Simulation summary

Q: What does vdW-DF3-opt1 give for Ni$_4$CuIn [No. 216] (remark: not the ground state; doubtful)?
A: The average DOS within approximately ±0.4 eV of the Fermi level is 0.977 states/eV per atom.

Q: What does MACE-MPA-0 (machine-learned potential) give for Hf$_2$CrN$_3$ [No. 71]?
A: The atomic volume is 10.8 Å^3/atom.

Q: What does hybrid DFT (HSE06) give for a substitutional phosphorus impurity at the sulfur site (next to 4 Sn and 2 Sr) in SrSnS$_2$ [No. 26] (1 in every 16 substituted) (remark: doubtful: it includes the strain energy of another functional's geometry)?
A: The substitution energy E$_{sub}$ is 1.77 eV.

Q: What does DFT (r2SCAN) give for Cu$_2$CdIn$_2$Se$_5$ (010) [No. 8] (6.2 Å thick film)?
A: The surface energy is 0.49 J m⁻².